Calculated properties

| crystal | system | method | remark | reaction energy to the adsorbed products, relative to the separated reactants [eV] | ΔE, separated reactants → separated products [eV] | reaction energy between isolated reactants and isolated products, surface annealed [eV] | E_des of the gaseous product [eV] |
|---|---|---|---|---|---|---|---|
| SiOCH, modeled as methylated amorphous SiO2 with 2.8 Si-CH3 and 1.4 OH per nm² | reaction O-H* + Hf(MeCp)2Me(OMe) → O-Hf(MeCp)2Me* + MeOH (Hf(MeCp)2Me(OMe) = methoxo(methyl)bis(methylcyclopentadienyl)hafnium), slab cell with a surface area of 1.45 nm² | ωB97M-V//r²SCAN+rVV10 | not checked against measurements; one patch of a glass that a learned potential made; the slab may have a lower form | -0.91 | -0.69 | -0.98 | 0.22 |